First-principles data

Q: What does PW6B95-D3(BJ)//ωB97X-D3(BJ) give for the ligand-exchange pathway from MoO2Cl2 + SiH(CH3)3 to MoH(O)2Cl + SiCl(CH3)3 in the gas phase (remark: not checked against measurements)?
A: The enthalpy of reaction at 298 K is 16.5 kJ/mol.

Task: estimate the r²SCAN-D4//ωB97X-D3(BJ) result for the gas-phase reaction HfCp2Cl2 + Si(NH2)3 → HfCp2Cl + SiCl(NH2)3 (second reactant: a molecular model of a K centre, which is a threefold Si with an unpaired electron; surface modeled: silicon nitride) (remark: not checked against measurements; strong spin-orbit coupling is left out).
Answer: enthalpy of reaction at 298 K -40.5 kJ/mol

Q: What does r²SCAN+rVV10//PBE0-D3(BJ) give for the gas-phase reaction Al(iPr-amd)I2 → AlHI2 + CH3CH(CH3)NC(CH3)NC(CH3)CH3 (iPr-amd: N,N'-diisopropylacetamidinate) (remark: not checked against measurements)?
A: The reaction enthalpy at 298 K is 317.5 kJ/mol.

Task: estimate the PBE0-D3(BJ) result for the gas-phase reaction SiF2(CH3)2 → SiF2(CH2)(CH3) + H (remark: not checked against measurements).
Answer: reaction enthalpy at 298 K 416.4 kJ/mol and molar reaction entropy at 298 K, 1 bar 132 J/(mol K)

Task: estimate the PBE0-D3(BJ)//ωB97X-D3(BJ) result for the gas-phase abstraction pathway from InCl3 + CH3 to InCl2 + CH3Cl.
Answer: enthalpy of reaction at 298 K -0.3 kJ/mol

Q: What does CCSD(T)//PBE0-D3(BJ) give for the gas-phase reaction B(OMe)3 + H2O → B(OH)(OMe)2 + MeOH (remark: not checked against measurements)?
A: The reaction enthalpy at 298 K is 7.3 kJ/mol.

Q: What does CCSD(T)//PBE0-D3(BJ) give for the gas-phase reaction BiH2(OEt) → BiH + EtOH (remark: not checked against measurements; spin-orbit coupling is treated only roughly)?
A: The reaction enthalpy at 298 K is 1.9 kJ/mol.

Task: estimate the r²SCAN-D4//ωB97X-D3(BJ) result for the ligand-exchange pathway from SiH3N(CH3)2 + BH3 to SiH4 + BH2N(CH3)2 in the gas phase (remark: not checked against measurements).
Answer: enthalpy of reaction at 298 K -128.7 kJ/mol